DFT results

[PBE] PdAu (R-3m): unit-cell parameter a = 2.881 Å, length of lattice vector c = 13.98 Å, density = 15.04 g/cc, mean nearest-neighbour distance = 2.863 Å, shortest Pd–X distance (X in the first shell) = 2.863 Å, longest Pd bond length in the first coordination shell = 2.881 Å
[PBEsol] YInSnMoS8 (I-4m2, #119): cell volume per atom = 25 Å³ per atom
[PBE+D3(BJ)] NbSSe (R3m), +1.6% biaxial strain in the (0001) plane: strain perpendicular to the (0001) plane = -0.510 %
[PET-OMat-S (machine-learned potential)] β-silicon nitride (P63/m, #176), +3.6% uniaxial strain along [11-20]: E_strained − E_unstrained = 13.42 meV atom⁻¹, uniaxial stress σ (positive in tension) = 11.43 GPa
[WC] alpha′-CoFe (remark: without LO-TO splitting): maximum zone-center phonon frequency (no LO-TO splitting) = 255 cm^-1
[MACE-MPA-0 (machine-learned potential)] corundum-type titanium(III) oxide, +1.5% uniaxial strain along [0001]: E_strained − E_unstrained = 1.021 meV atom⁻¹, uniaxial stress σ (positive in tension) = 2.130 GPa
[r2SCAN] Pb2SnNb3O9 (P-3m1): density = 7.943 g/cc, mean nearest-neighbour distance = 2.191 Å, unit-cell parameter a = 5.744 Å, length of lattice vector c = 6.994 Å, avg. NN distance at the Nb site (6 neighbors) = 2.027 Å
[PBEsol] Be3MgS3Se (R3m): cell volume per atom = 17 Å³ per atom
[r2SCAN+D4] ordered Al0.75In0.25N (P-43m, #215), at 4.5 GPa: calculated E_g^dir = 3.078 eV
[PBEsol] NiClI, two-dimensional structure, +2.4% biaxial strain in its plane: mean nearest-neighbour distance = 2.524 Å, separation of the outermost nuclei along the surface normal = 2.695 Å, shortest Cl–X distance (X in the first shell) = 2.465 Å, longest Cl bond length in the first coordination shell = 2.465 Å
[MACE-MPA-0 (machine-learned potential)] silver nitrate (R-3c, #167): lowest zone-center optical phonon frequency (negative if imaginary) = 54.26 cm^-1
[LDA] In3ScO6 (R32) (remark: doubtful: it includes the strain energy of another functional's geometry): total-energy difference E − E(ordered R3) = -0.431 meV atom⁻¹
[PBE+U] strontium europium bismuth antimonide SrEu2BiSb4 (I4/mcm, #140): maximum spin magnetic moment on a single atom = 6.750 μ_B
[PBEsol] Mg3Al2O6 (R3m), +1.6% biaxial strain in the (0001) plane: E_strained − E_unstrained = 5.189 meV atom⁻¹, direction-averaged in-plane stress σ_ip (positive for tension) = 4.952 GPa
[PET-MAD-S 1.6+D3(BJ) (machine-learned potential)] indium gallium arsenide InGa2As3 (P3m1, #156): lowest zone-center optical phonon frequency (negative if imaginary) = 45.43 cm^-1
[PBE+D3(BJ)] ordered InSe0.75S0.25 (P3m1, #156): cell volume per atom = 29 Å³ per atom